We ran GGA-PBE on Cu₂InAlO₄ in P3̄m1, trigonal (+3.6% uniaxial strain along [1-100]) (remark: without LO-TO splitting) and found that its highest-frequency Γ mode without LO–TO splitting is 714 cm-1.
We ran LDA on ZrTaS₃Te in P3m1, trigonal and found that its near-Fermi-level density of states (DOS, window half-width ≈ 0.2 eV) is 0.780 states/eV per atom.